First-principles data

AuMgNNi₂ (space group #123), nitrogen-site arsenic (As(N)), 25% As doping / PBEsol+DMFT / largest lasting moment of a d shell in the paramagnet: 0.124 μB / largest instantaneous moment of a d shell: 1.036 μB
AgAu₂BaGa (space group #119), neutral missing gold atom (v(Au)), 25-atom simulation cell / HSE / density of states within about 0.4 eV of the Fermi level: 0.402 states/eV per atom